{"compound": "Mo₃WSe₂Te₆", "space_group": "No. 156", "system": "+1.5% (0001) biaxial strain", "method": "rev-vdW-DF2", "mh* (harmonic average over directions) [m0]": 1.398, "total energy per atom referenced to zero strain [meV/atom]": 5.217, "mean in-plane stress σ∥ (positive = tensile) [GPa]": 2.338}
{"compound": "ZrSi2O6", "space_group": "C222", "system": "-3% biaxial strain in the (100) plane", "method": "DFT-PBEsol", "remark": "doubtful", "mh* (harmonic average over directions) [m0]": 2.259}
{"compound": "ordered Mo₀.₅W₀.₅Te₂", "space_group": "No. 12", "system": "under uniaxial strain of -0.5% in the [010] direction", "method": "rVV10", "remark": "doubtful", "mh* (harmonic average over directions) [m0]": 1.471}
{"compound": "ZrHfSr₂O₆", "space_group": "No. 225", "method": "DFT-PBE", "remark": "doubtful", "mh* (harmonic average over directions) [m0]": 1.289}
{"compound": "Zn₂SrP₂", "space_group": "No. 164", "system": "+4.5% shear deformation between [112̄0] and [0001]", "method": "DFT-PBEsol", "mh* (harmonic average over directions) [m0]": 0.223, "total energy per atom referenced to zero strain [meV/atom]": 4.513, "shear stress component [GPa]": 1.635}
{"compound": "B₂NP", "space_group": "No. 25", "method": "PBE+D3(BJ)", "mh* (harmonic average over directions) [m0]": 0.512}
{"compound": "Sc2InGaO6", "space_group": "R3", "system": "-1.5% uniaxial strain along [1-100]", "method": "DFT-r2SCAN", "remark": "doubtful", "mh* (harmonic average over directions) [m0]": 1.778}
{"compound": "sodium nitrite (NaNO₂)", "space_group": "No. 44", "system": "under uniaxial strain of +1.6% in the [010] direction", "method": "DFT (LDA)", "remark": "doubtful", "mh* (harmonic average over directions) [m0]": 9.086}